Computed values

RuSi (P21/c) by optB88-vdW → density of states within about 0.2 eV of the Fermi energy 0.578 states/eV per atom
orthorhombic IrTi (#65), -0.75% biaxial strain in the (001) plane by GAM → density of states within about 0.2 eV of the Fermi energy 0.859 states/eV per atom, average Fermi velocity 3.629 10⁵ m/s, strain energy per atom 3.441 meV/atom, mean in-plane stress σ_∥ (positive = tensile) -3.492 GPa